DFT results

monoclinic Ag2SiS3 (Cc), at the lattice parameters of Ag2GeS3 | PBEsol (remark: doubtful) | hole mass (harmonic mean over directions): 0.703 m_e
cubic NaBaHgBi (F-43m) | WC (remark: doubtful) | hole mass (harmonic mean over directions): 0.209 m_e
monoclinic Ag3P11 (Cm), 3 GPa | r2SCAN | hole mass (harmonic mean over directions): 0.334 m_e
C30H20OS (P-1) | HSE06+D3(BJ) (remark: doubtful) | hole mass (harmonic mean over directions): 2.807 m_e
orthorhombic K8NaLi3As4 (Imm2) | r2SCAN | hole mass (harmonic mean over directions): 0.875 m_e
CS2 (P42/mnm), at 1.5 GPa | HISS (remark: doubtful) | hole mass (harmonic mean over directions): 0.746 m_e
monoclinic Ga2STe2 (C2/m), strained +1.2% in shear between [001] and [010] | LDA | hole mass (harmonic mean over directions): 0.390 m_e
monoclinic C4H4N6O5 (P21/c) | r2SCAN+D3(BJ) (remark: doubtful) | hole mass (harmonic mean over directions): 4.417 m_e
monoclinic Mg2Ta2O7 (C2/m) | PBEsol | hole mass (harmonic mean over directions): 1.586 m_e | shear modulus (Hill average): 29.65 GPa | Young's modulus (Hill average): 81.56 GPa | Poisson's ratio (Hill average): 0.375 | longitudinal speed of sound in a polycrystal: 5.050 km/s
MgCdS2 (P3m1), +2% biaxial strain in the (10-10) plane | r2SCAN | hole mass (harmonic mean over directions): 0.584 m_e | energy relative to the unstrained cell: 4.977 meV/atom | mean in-plane stress, positive in tension: 1.662 GPa
orthorhombic carbon diselenide (Cmce), 4 GPa | rVV10 | hole mass (harmonic mean over directions): 0.363 m_e | shear modulus (Hill average): 10.51 GPa | Young's modulus (Hill average): 28.24 GPa | Poisson's ratio (Hill average): 0.344
trigonal Ba3SrGe2O6 (P-3m1), +2% (10-10) biaxial strain | rSCAN | hole mass (harmonic mean over directions): 0.975 m_e
triclinic C22H10Cl4N2 (P-1), 4 GPa | HSE06+D3(BJ) (remark: doubtful) | hole mass (harmonic mean over directions): 1.448 m_e
rhombohedral rubidium dibromoiodate (R-3m), at the lattice parameters of KIBr2 | PBEsol | hole mass (harmonic mean over directions): 1.603 m_e
LiNb3O8 (P21/c) | r2SCAN (remark: doubtful) | hole mass (harmonic mean over directions): 2.289 m_e
tetragonal Rb2TlLuCl6 (P4/mmm) | rev-vdW-DF2 (remark: doubtful: the gap is so narrow that the bands may be inverted) | hole mass (harmonic mean over directions): 0.240 m_e
tetragonal LaTeF (P4/nmm) | MGGAC | hole mass (harmonic mean over directions): 0.438 m_e
monoclinic C6H6Se6 (P21/c) | r2SCAN+SOC | hole mass (harmonic mean over directions): 1.567 m_e
triclinic C54H58Si2 (P-1) | r2SCAN+D3(BJ) | hole mass (harmonic mean over directions): 1.618 m_e
ZnTa2O6 (P42/mnm) | BEEF-vdW | hole mass (harmonic mean over directions): 2.069 m_e
tetragonal Cs2TaOBr5 (I4mm) | PBEsol | hole mass (harmonic mean over directions): 1.116 m_e
monoclinic strontium dioxide (C2/c), strained +2.25% in shear between [010] and [001] | r2SCAN (remark: doubtful: the differences between the cells may be largely numerical noise or rounding) | hole mass (harmonic mean over directions): 1.830 m_e
orthorhombic MgHgZnTe3 (Imm2) | TPSS | hole mass (harmonic mean over directions): 0.208 m_e
tetragonal BaBiSe2F (P4/nmm) | WC (remark: doubtful) | hole mass (harmonic mean over directions): 0.311 m_e